Computed values

monoclinic InSc5N6 [#10] by DFT-PBE → lowest zone-center optical phonon frequency (negative if imaginary) 119.8 cm⁻¹
orthorhombic NiSrBaO3 [#44] by DFT-PBEsol → density 6.036 g/cm3, average nearest-neighbor distance 2.128 Å, lattice parameter a 3.752 Å, b-axis lattice constant 3.837 Å, c 12.67 Å, average Ni-site bond length (4 nearest neighbors) 1.914 Å
tetragonal AlCo2Mo [#123] by DFT-PBEsol → mean density of states in a window of roughly ±0.2 eV centred on EF 1.150 states/eV per atom, mean Fermi speed 2.401 10⁵ m/s, spin polarization near EF -10.34 %
tetragonal SnZrSr2O6 [#99] by MACE-MPA-0+D3(BJ) (machine-learned potential) → heat of formation -2.95 eV/atom
tetragonal ordered FeSe0.25Te0.75 [#99] by rev-vdW-DF2 (remark: doubtful: it includes the strain energy of another functional's geometry) → heat of formation -0.08 eV/atom
zinc blende InP [#216] by DFT (LDA) → calculated band gap 0.59 eV [experiment: band gap = 1.35 eV (300 K)]
trigonal AlInScN3 [#164] by DFT-HSE06 → calculated band gap 2.13 eV
trigonal Sn6Cu2Au3Co [#164] by MACE-MPA-0 (machine-learned potential) → average volume per atom 21.1 Å3/atom
rhombohedral ordered AlP0.5As0.5 [#160], +1% (0001) biaxial strain by DFT-PBE → orientationally averaged electronic relative permittivity εr,∞ 8.797
monoclinic Se [#12], 0.5 GPa by DFT-PBE (remark: doubtful) → mean density of states in a window of roughly ±0.2 eV centred on EF 0.189 states/eV per atom
cubic Ca3GeO [#221], using the Ca3PbO cell parameters by DFT (LDA) (remark: without LO-TO splitting) → highest phonon wavenumber at q = 0 (without LO–TO splitting) 314 cm⁻¹
tetragonal GaLiO2 [#123] by PW91 → electron effective mass m* 0.21 m_e
SiGe [Cm], at 1 GPa by Tersoff (force field) → lowest zone-center optical phonon frequency (negative if imaginary) 143.0 cm⁻¹
trigonal In2CO [#156] by SevenNet-0 (machine-learned potential) → heat of formation -0.10 eV/atom
FeCo2Mn [P4mm] by SevenNet-0 (machine-learned potential) → heat of formation -0.01 eV/atom
tetragonal ordered SrHf0.5Zr0.5O3 [#87] by DFT (LDA) → average volume per atom 13.2 Å3/atom